1. Co3Ni2Ir6 [P-1]: DFT-r2SCAN density of states at the Fermi level with spin-orbit coupling 0.92 per eV per atom, binding energy per atom relative to free atoms (SOC included) 5.55 eV atom⁻¹
2. Sc3NbSn2C2 [P3m1]: DFT-r2SCAN L* 77, a* coordinate in CIELAB color space 2, CIELAB b* 3, CIE 1976 a,b chroma 4
3. CuCoF6 [P-1]: r2SCAN+U elastic stiffness constant C11 81.3 GPa, elastic stiffness constant C12 -12.1 GPa, elastic stiffness constant C13 35.7 GPa, elastic stiffness constant C22 81.3 GPa, elastic stiffness constant C23 39.2 GPa, elastic stiffness constant C33 132 GPa
4. K2U2TiS6 [C2/m]: r2SCAN+rVV10 E_f -1.72 eV atom⁻¹